DFT results

intermetallic Ca2Cu7Zn3 (No. 10); r2SCAN; ω_p: 6.40 eV; root-mean-square Fermi velocity: 7.48 ×10⁵ m/s; ρλ: 10.0 ×10⁻¹⁶ Ω m²; min. plasma freq.: 5.20 eV; ω_p,max: 7.94 eV; figure of merit ρλ along the optimal transport axis: 6.77 ×10⁻¹⁶ Ω m²
intermetallic Mg3MnAu6 (No. 11); r2SCAN; DOS at E_F with SOC: 0.33 per eV per atom
Gd2Ge2O7 (No. 2); HSE06; theoretical min. direct gap: 5.44 eV
Mg2ZnN2 (magnesium zinc nitride) (No. 139); HSE06; theoretical E_gap: 1.33 eV